First-principles data

HSE06 run on zinc-blende InP (F-43m), vacancy of In next to a vacancy of P, charge -1, spin 1/2, about C3v symmetry, nucleus: In with 4 P at 2.55 to 2.58 Å, 4.06 Å from the atom with the most spin, mean of 3 alike (remark: this charge is never the stable one; the isotropic part lacks core polarization) finished: isotropic part of the ¹¹⁵In hyperfine interaction = 53.1 MHz, b(¹¹⁵In) (A∥ = a + 2b) = 3.63 MHz
optB86b-vdW run on a bilayer of WSSe (S-W-Se from the bottom) on WSSe (Se-W-S from the bottom) in AbA BcB stacking, sites lettered from the bottom, anions in capitals (remark: not checked against measurements) finished: valence band maximum with respect to the top-surface vacuum level = -4.749 eV, conduction band minimum relative to the top vacuum level = -3.621 eV